{"formula": "amorphous InGaZnO4 (cooled at 3 K/ps)", "case": "O atom (bonded to 1 In, 1 Ga and 1 Zn; 2.48 Å from the defect) at interstitial H (charge -1; as H on metal; nearest metals Ga at 1.6 Å, Zn at 1.8 Å, Zn at 2.5 Å, Ga at 2.6 Å and Zn at 2.7 Å)", "xc": "HSE06 on r²SCAN geometries", "remark": "such values missed their lab check; a learned potential made the glass; usually not the lowest form at this charge", "C_Q(¹⁷O) [MHz]": 3.16}